Simulation summary

Formula  Space group  Functional  Remark  Debye temperature from elastic constants [K]
Au₄Ge₄Bi₃Sb  #156  PBEsol  -  135.6
CsKPdI₂Cl₂  #10  SevenNet-l3i5 (machine-learned potential)  -  113.3
Ta₄CP  #12  PBEsol  -  375.5
InGa₂Sb₃  #36  PET-MAD-S 1.6 (machine-learned potential)  -  228.4
ordered Sn₀.₅Si₀.₅Pb  #160  r2SCAN  -  175.1
Ba₂MgAl₂As₄  #12  PBEsol  -  271.8
sinoite (Si₂N₂O)  -  r2SCAN  -  870.7
SrTaP2O8  C2/m  PBEsol  -  383.6
MgZnSn₂As₄  #7  PBEsol  -  252.8
CsMgAgSe₂  #67  PBEsol  -  153.6
HfTi₂Pt₄Bi₄  #121  PBEsol  -  206.2
Zn2HfTiN4  P2/m  N12  -  466.7
RbCdP  #194  GAM  -  219.0
Lu₅InWO₁₂  #1  PBEsol  -  385.8
PtRh₄Au₄  #139  PET-OMat-S (machine-learned potential)  -  238.7
Y2ZrScP2  Immm  HSE06  -  422.3
TiCdGa2  P4/mmm  HSE06  -  346.6
MgPb₂S₃  #71  PBEsol  -  254.4
HfV₃C₄  #25  PBEsol  -  450.4
ZrPd₂Au  #139  PBEsol  -  322.5
MgCd2WO6  R3  PBEsol  -  429.4
CdB₂O₄  #66  B3LYP  -  485.0
Sr₃Ga₂SnSi  #44  PBEsol  -  278.6
CdAlGeN3  P21  SevenNet-l3i5 (machine-learned potential)  -  527.5
Bi₂InSe₄Cl  #12  r2SCAN  doubtful: it relaxed to a cell whose proportions differ from the given one's by over 8%  169.6
BaSr₂Y₄O₉  #146  SevenNet-l3i5 (machine-learned potential)  -  399.8
MgPbP2  I-42d  GAM  -  269.5
YSi  #11  PBEsol  -  463.2
Au₃Cu₅  #65  PBEsol  -  261.4
Li2BeGeSe4  I-4  PBEsol  -  258.6
In2Al3As5  Imm2  PET-MAD-S 1.6 (machine-learned potential)  -  306.7
ZnIn₂Te₂Se₂  #5  PBEsol  -  184.4